r2SCAN run on NaLuO₂ (P6₃/mmc), P = 4 GPa finished: (V − V0)/V0 = -3.802 %
PET-OMAD-S (machine-learned potential) run on ZrInSn₂ (P4/mmm) finished: V/N = 23 Å^3/atom
optB86b-vdW run on Ba₄SnSiS₈ (Pm) finished: calculated band gap = 2.4 eV
r2SCAN run on Ga₄AlP₃Sb₂ (R3m) (remark: doubtful: the gap is so narrow that the bands may be crossed or inverted) finished: calculated band gap = 0.0 eV
LDA run on ZrTiW (Imma) (remark: doubtful: it includes the strain energy of another functional's geometry) finished: ΔHf = 0.0 eV/atom
MACE-MPA-0 (machine-learned potential) run on MgCd2Zn3Te6 (P3m1) finished: lowest optical phonon frequency at Γ (imaginary shown as negative) = 19.85 cm⁻¹
PBEsol run on Cu₂InGaO₄ (Pmma) (remark: doubtful) finished: hole effective mass (harmonic mean over directions) = 2.817 m0
rVV10 run on HfTi2Te6 (P-31m), -3% biaxial strain in the (0001) plane, other dimensions held (remark: doubtful: two programs disagree under rVV10) finished: ΔE vs. the undeformed cell = 16.60 meV atom⁻¹